First-principles data

We ran DFT-PBEsol on ZrGeSi4N8 (Pm) (remark: doubtful: the cell and its end members may not have kept one structure) and found that its mixing energy relative to GeSi₂N₄ and ZrSi₂N₄ in the P21/m structure is 38.07 meV atom⁻¹.